DFT results

BiAs3Se6 (P21/m, #11), (010) face, 3.8 Å thick film by PET-OMAD-S (machine-learned potential) → specific surface energy 0.2 J m⁻²